r2SCAN+rVV10 run on CsAg2ZrCl8 in P-1 finished: occupied Cl 3p band center relative to the Fermi level = -2.35 eV